Computed values

* LaLuO3 in Pnma, (001) surface, 5.8 Å film: PBE+D3(BJ) (remark: doubtful: it includes the strain energy of another functional's geometry) surface formation energy 1.52 J/m²
* Ca3Zn6As3BiP2 in P31m: optB88-vdW electron band mass 0.13 m_e
* TiZrHfN₃ in C2: r2SCAN electronic density of states near the Fermi level (within about 0.4 eV) 0.395 states/eV per atom
* In2SeS in P-3m1: LDA directionally averaged hole effective mass (harmonic mean) 0.123 m_e